1. hafnium zirconium oxide (HfZrO<sub>4</sub>) (space group Pc, no. 7), vacancy–W complex (VZr–WHf), polar orthorhombic phase, Hf and Zr in alternate (001) planes, charge -1, spin 1/2, about C1 symmetry, nucleus: Zr with 7 O at 2.04 to 2.31 Å, 3.22 Å from the atom with the most spin: DFT-HSE06 (remark: this charge is never the stable one; the sign means little, as η is near 1) quadrupole coupling eQVzz/h of ⁹¹Zr 15.8 MHz, field-gradient asymmetry η 0.95
2. a rearranged form of amorphous Ta2O5 with OH, after adsorbing 6.3 HCl per nm², 1.27 nm² cell: r2SCAN+rVV10 (remark: a rebuilt layer, which a real surface needn't reach; one patch of a glass that a learned potential made; the starting surface has a lower form) mean Bader charge before the modification (surface O bonded to 1 H of the added atoms) -1.20 e, mean Bader charge after the modification (surface O bonded to 1 H of the added atoms) -1.25 e, mean length of the intact back bonds to Ta before the modification (surface O bonded to 1 H of the added atoms) 1.937 Å, mean length of the intact back bonds to Ta after the modification (surface O bonded to 1 H of the added atoms) 2.097 Å
3. hydroxylated w-ZnO(10-10) (3.0 terminal OH, 3.0 bridging OH and 3.0 H<sub>2</sub>O per nm²), reaction O-H* + SiH3(NiPr2) → O-SiH3* + HNiPr2 (first ligand exchange), in-plane supercell area 1.34 nm²: rev-vdW-DF2//r2SCAN+rVV10 (remark: not checked against measurements) adsorption energy before reaction (negative if bound) -0.59 eV, reaction energy (from the separated reactants to the separated products) -0.04 eV, reaction energy (from the separated reactants to the separated products, at the best site found) -0.68 eV, reaction energy (from the separated reactants to the adsorbed products, before desorption) -0.72 eV, desorption energy of the gaseous product 0.67 eV
4. Al3Sc (space group Pm-3m), randomly placed Nb atoms on Sc sites, 12.0 per 100 lattice sites, or 48% of the Sc sites: r2SCAN on PBEsol geometries density of states at the Fermi level 0.41 states/(eV atom)
5. hydroxylated α-cristobalite SiO<sub>2</sub>(101) (single silanols, 4.9 OH/nm²), C atom (in C9H17N2O3Ti; bonded to H, 2 C and Ti) of the adsorbed product of the step O-Ti(C5H5)(NMe2)2* + O3 → O-Ti(NMe2)2(C5H5O3)* (earlier: TiCp(NMe2)3 binds at O-H and loses NMe2 as HNMe2), areal coverage of 0.61 per square nanometer: HSE06 ΔSCF on r2SCAN+rVV10 geometries (remark: its lab check passed, but had no case like this; the product may have lower forms) core-level C 1s binding energy (from the vacuum level of the adsorbate-free surface, calibrated to one measured line) 289.54 eV
6. (0001)-oriented beta-Si<sub>3</sub>N<sub>4</sub> with surface concentrations of 6.0 NH<sub>2</sub>/nm2 and 6.0 NH/nm2, reaction N-H* + ScCp3 → N-Sc(C5H5)2* + CpH (first ligand exchange), A<sub>cell</sub> = 1.50 nm²: HSE06-D3(BJ)//r2SCAN+rVV10 with a ωB97M-V cluster correction (remark: not checked against measurements) reaction energy (from the separated reactants to the separated products) -0.04 eV, reaction energy (from the separated reactants to the adsorbed products, before desorption) -0.44 eV, desorption energy of the gaseous product 0.40 eV
7. clean (110)-oriented GaAs surface, Co atom (bonded to 7 C, and to Ga of the surface) of intact adsorbed CoCp(CO)2, areal coverage of 0.74 per square nanometer: r2SCAN on r2SCAN+rVV10 geometries (remark: less sure, as electrons probably drifted into a level that the hole pulls down) Bader charge of Co (with the core hole, counting its charge) 0.44 e, adsorbate's gain of Bader electrons with the core hole (which overstates the charge transfer) 0.44
8. MoS2 (space group P63/mmc), 2H polytype, in tension along [0001], other stresses relaxed: r2SCAN+rVV10 transverse strain (along [2-1-10], at 1% tensile strain) 0.0 %, transverse strain (along [2-1-10], at 2.5% tensile strain) -0.1 %, transverse strain (along [2-1-10], at 5% tensile strain) -0.1 %, transverse strain (along [2-1-10], at 7.5% tensile strain) -0.1 %, transverse strain (along [2-1-10], at 8.8% tensile strain) -0.1 %, transverse strain (along [2-1-10], at 10% tensile strain) -0.1 %
9. one Ti atom adsorbed on (2×1)-O/Mo(110) with 1/2 ML O at 3-fold hollow sites, including reactions with the surface: RPBE (remark: the same calculation in r2SCAN+rVV10 missed its lab check; it reacts with the surface, and a lower structure may well be missing) binding energy against the free atom (positive if bound) 5.01 eV
10. a-InZnO (In:Zn = 2:1), O atom (bonded to 4 In at 2.16 to 2.36 Å), quenched sample no. 6, free of defects: HSE06 on r2SCAN geometries (remark: such values missed their lab check; a learned potential made the glass) quadrupole coupling C_Q of ¹⁷O -2.19 MHz
11. aqueous germanium–hydrogen bond oxidation in the GeH(SiH<sub>3</sub>)<sub>2</sub>–H cluster model of SiGe with H<sub>2</sub>SO<sub>5</sub> as the oxidant, one-step oxidation by 1 molar preassociated etchant with 3 added explicit waters: ωB97M-V/SMD//B3LYP-D4 (remark: this method missed its lab check; the change with temperature is unreliable; B3LYP-D4 and ωB97M-V disagree, so the saddle may be misplaced; probably too high, as this functional overestimates saddles with a long O-O bond; ωB97M-V's barriers for Ge and SiGe are far above those from measured etch rates) Gibbs energy barrier at 80 °C (largest rise from the reactants or any minimum reached first) 139.0 kJ/mol, log10 of the Eyring rate per bond in s⁻¹ (80 °C, 1 mol/L of preassociated etchant) -7.7, Gibbs energy barrier at 130 °C (largest rise from the reactants or any minimum reached first) 147.6 kJ/mol, log10 of the Eyring rate per bond in s⁻¹ (130 °C, 1 mol/L of preassociated etchant) -6.2
12. clean monoclinic ZrO<sub>2</sub>(-111), ordered monolayer of the sulfonic acid C10H5F17O3S (R-SO3H → RSO3* + H*, R = 1H,1H,2H,2H-perfluorodecyl, H* on a surface anion), surface density 3.38 molecules per nm², 3 in each cell: r2SCAN+rVV10 on rev-vdW-DF2 geometries (remark: not checked against measurements) reaction energy per molecule (from the uncoated surface and the gas, negative if favourable) -3.76 eV
13. amorphous InGaZnO_x (In/Ga/Zn molar ratio 3/2/1), O atom (bonded to 4 In; 3.78 Å from the defect) at an O vacancy holding one H (charge -1; as H on metal; the missing O was bonded to 1 In, 1 Ga and 1 Zn; nearest metals In at 1.7 Å, Ga at 1.8 Å, Ga at 2.7 Å, Ga at 3.1 Å and In at 3.7 Å): DFT-r2SCAN (remark: not checked against measurements; a learned potential made the glass; metals trap two of the electrons, and in HSE06 such forms are almost never as stable as charge +1; includes a lasting rearrangement of the glass; without the cell's charged background, about 0.2 eV higher per unit of positive charge; with the core hole its sign may differ) initial-state O 1s binding-energy shift (relative to its element's mean in the defect-free film) -0.45 eV, initial-state O 1s binding-energy shift (relative to the same atom without the defect) 0.08 eV
14. Zn_2 cluster on the bare TiSi<sub>2</sub>(001) surface of the C54 phase, lowest-energy configuration found, surface reaction allowed: r2SCAN+rVV10 (remark: this method missed its lab check; may include a change of the surface itself; it reacts with the surface, and a lower structure may well be missing; the thin slab distorts; the surface is metastable, as it has a lower form) binding energy per atom against isolated adatoms (positive if bound) -0.24 eV
15. IrSi (space group Pnma), free-standing 3.14 nm thick (001) film, 40 atomic layers, both faces Si-terminated and cut 0.89 Å above the next Ir layer, 300 K, current along [100]: RPBE on rescaled r2SCAN geometries (remark: not checked against measurements) ballistic conductance per width 5.97 G₀/nm, ballistic conductance per cross-sectional area 0.146 ×10¹⁵ S/m², ratio to the bulk's ballistic conductance per area 0.739, ratio to the bulk's conductivity (at the same constant relaxation time) 0.462
16. Ru (space group Fm-3m, no. 225), hydrostatic tensile loading: DFT-r2SCAN (remark: run without spin, though a magnetic state lies lower at the highest stress) volume change (at 0.8% mean linear strain) 2.4 %, volume change (at 2% mean linear strain) 6.1 %
17. sinoite (Si<sub>2</sub>N<sub>2</sub>O), vacancy–C complex (VN–CN), lowest-energy configuration for each charge state: DD-r2SCAN (remark: the pair may not be bound; not checked against measurements) relaxation volume (charge -2, Fermi level at the valence band top) 8.2 Å³, relaxation volume (charge -2, Fermi level at the conduction band bottom) -12.1 Å³, slope of the formation energy with tensile biaxial strain in the (001) plane (charge -2, Fermi level at the valence band top) 57 meV/%, slope of the formation energy with tensile strain under uniaxial stress along [100] (charge -2, Fermi level at the valence band top) -51 meV/%
18. reactant complex of the gas-phase ligand exchange Cu(iPr-amd) + SiH(CH3)3 → CuH + Si(CH3)3(N(C(CH3)(NCH(CH3)2))(CH(CH3)2)), singlet; iPr-amd: N,N'-diisopropylacetamidinate: r2SCAN-D4//ωB97X-D3(BJ) (remark: not checked against measurements) enthalpy at 298 K relative to the separated reactants -131.6 kJ/mol
19. NbCl<sub>5</sub> on clean CoSi<sub>2</sub>(111) with a Si-Co-Si trilayer termination, 0.91 intact molecules per nm²: r2SCAN+rVV10 (remark: partly dissociated, with a bond stretched by over 18%; at best metastable, as a reacted form is lower in r2SCAN+rVV10) deformation energy of the surface 0.54 eV, deformation energy of the adsorbate 5.08 eV, interaction energy of the deformed adsorbate and surface -7.67 eV, nonlocal dispersion term of the adsorption energy -0.77 eV, zero-point energy change on adsorption 0.01 eV, highest harmonic wavenumber of the adsorbate 416 cm-1
20. a bilayer of WSiGeN4 (N-Ge-N-W-N-Si-N from the bottom) on WSiGeN4 (N-Si-N-W-N-Ge-N from the bottom) in AbBcBbA CbBaBbC stacking, sites lettered from the bottom, anions in capitals: HSE06 on r2SCAN+rVV10 geometries (remark: not checked against measurements) calculated band gap 2.12 eV
21. vapor-phase oxidative addition reaction between Rh(acac)(CO) and H<sub>2</sub>S yielding RhH(acac)(SH)(CO), acac: acetylacetonate: transition-state theory with Eckart tunneling on PBE0-D3(BJ)//ωB97X-D3(BJ) (remark: the same calculation in ωB97M-V missed its lab check on rates; in ωB97M-V at 300 °C it's limited by collisions, so only an upper bound; overstated, as the saddle lies below the reactants; may be far slower at low pressure) log10 of the rate constant in cm³ molecule⁻¹ s⁻¹ (100 °C, high-pressure limit) -9.4, log10 of the rate constant in cm³ molecule⁻¹ s⁻¹ (200 °C, high-pressure limit) -9.3, log10 of the rate constant in cm³ molecule⁻¹ s⁻¹ (300 °C, high-pressure limit) -9.3, log10 of the rate constant in cm³ molecule⁻¹ s⁻¹ (400 °C, high-pressure limit) -9.3
22. zircon-type HfSiO<sub>4</sub>, vacancy–La complex (VO–LaHf), q = -1: DFT-r2SCAN (remark: the vacancy's electrons may be shared out unevenly) Bader charge of O (one atom 2.3 Å from the defect's centre) -1.50 e, Bader charge of Si (one atom 2.4 Å from the defect's centre) 1.87 e, Bader charge of O (mean over 2 atoms 2.5 Å from the defect's centre) -1.50 e, Bader charge of O (mean over 2 atoms 2.6 Å from the defect's centre) -1.49 e, Bader charge of Hf (one atom 2.9 Å from the defect's centre) 2.63 e, Bader charge of Si (one atom 3.0 Å from the defect's centre) 3.19 e
23. initially bare rutile GeO<sub>2</sub>(110) surface at HCl coverage of 1.9 nm⁻², 1.07 nm² slab cell: r2SCAN+rVV10 (remark: from a provisional projection; sensitive to the slab's thickness) mean ICOHP of the intact back bonds to O before the modification (surface Ge bonded to 1 Cl of the added atoms) -6.25 eV, mean ICOHP of the intact back bonds to O after the modification (surface Ge bonded to 1 Cl of the added atoms) -5.32 eV
24. NiCl<sub>2</sub>/NiSi<sub>2</sub>(111) (Si-terminated, Si precoverage 15.6 nm⁻²), slab cell with a surface area of 1.15 nm²: RPBE//rev-vdW-DF2 (remark: the same calculation in rev-vdW-DF2 missed its lab check on clean surfaces; an adsorbed state may be short-lived; it may split as it lands) adsorption energy (negative if bound) -2.14 eV, change in adsorption energy from the clean surface (positive if weaker) 0.00 eV